First-principles data

## gas-phase dissociative electron attachment e⁻ + La(NH2)(OEt)2 → La(OEt)2⁻ + NH2
B2GP-PLYP-D3(BJ)//ωB97X-D3(BJ) results
remark: not checked against measurements
thermochemical threshold energy at 0 K: 3.18 eV

## gas-phase dissociative electron attachment e⁻ + Se(NH2)(NHtBu) → Se(NHtBu)⁻ + NH2
PBE0-D3(BJ)//ωB97X-D3(BJ) results
remark: not checked against measurements
thermochemical threshold energy at 0 K: 0.88 eV

## gas-phase negative ion formation via e⁻ + WF2Cl4 → WFCl4⁻ + F
CCSD(T)//ωB97X-D3(BJ) results
remark: not checked against measurements; some of this molecule's thresholds have a large triples correction
thermochemical threshold energy at 0 K: 0.60 eV

## dipolar dissociation (DD) of an isolated MoF5(NiPr2) molecule by electron impact to give MoF5⁻ and isomerized NiPr2⁺
PBE0-D3(BJ)//ωB97X-D3(BJ) results
remark: not checked against measurements
thermochemical threshold energy at 0 K: 3.36 eV